Within optB88-vdW//rev-vdW-DF2, O<sub>2</sub> on (0001)-oriented ruthenium with a preadsorbed MeCp density of 1.9 × 10¹⁴ cm⁻² (slab area 1.59 × 10⁻¹⁴ cm² per cell) (remark: the same calculation in rev-vdW-DF2 missed its lab check on clean surfaces; an adsorbed state may be short-lived) is found to have an E<sub>ad</sub> (negative = bound) of -2.28 eV.